Simulation summary

Formula, Symmetry, Functional, Calculated Eg^dir [eV]
C6H2I2N2O, P212121, r²SCAN+rVV10, 1.862